Simulation summary

SnZrSSe3 [No. 8]
functional: HSE06+D3(BJ)
enthalpy of formation: -0.98 eV per atom